Calculations on monoclinic As2GaIn5PSb3 (No. 6) with HSE06 (remark: doubtful: it includes the strain energy of another functional's geometry) yield an energy of mixing from In5GaAs3Sb3 and In5GaP3Sb3 in the Pm structure of -1.018 meV/atom.